Al<sub>5</sub>CoIrTa (P2, no. 3), P2 order / r2SCAN / ΔE<sub>f</sub>: -0.37 eV atom⁻¹
As<sub>2</sub>Cu<sub>2</sub>Th (P-3m1, no. 164) / TM / ΔE<sub>f</sub>: -0.64 eV atom⁻¹